{"compound": "α-cristobalite SiO2(101) with 4.9 F per nm²", "system": "etch step (*O)3SiF + H2O(g) → (*O)2SiF(OH) + *OH (H2O breaking the Si-O back bond), 1.63 nm² cell", "method": "transition-state theory on RPBE//r2SCAN+rVV10", "remark": "r2SCAN+rVV10 missed its lab check on barriers", "log₁₀ of the barrier-crossing rate (s⁻¹ per free site) from the gas phase at 25 °C and 1 Torr": -22.2, "log₁₀ of the barrier-crossing rate (s⁻¹ per free site) from the gas phase at 250 °C and 1 Torr": -11.7, "log₁₀ of the barrier-crossing rate (s⁻¹ per free site) from the gas phase at 600 °C and 1 Torr": -6.0}
{"compound": "Si(001)-(2×1)-H surface with SB steps (rebonded)", "system": "reaction AsH3(g) + H* → AsH2* + H2(g) (exchange with a surface group; the two bonds swap partners) at a surface Si atom that is rebonded to a step, 4.73 nm² supercell", "method": "transition-state theory on r2SCAN+rVV10", "remark": "not checked against measurements; a lower path may exist", "log10 r (r in s⁻¹ per free site), from the gas phase at 1 Torr and 400 °C": -10.9, "log10 r (r in s⁻¹ per free site), from the gas phase at 1 Torr and 600 °C": -7.7, "log10 r (r in s⁻¹ per free site), from the gas phase at 1 Torr and 800 °C": -5.6, "log10 r (r in s⁻¹ per free site), from the gas phase at 1 Torr and 1000 °C": -4.1, "log10 of the rate constant in s⁻¹ from the adsorbed state at 400 °C": -3.3}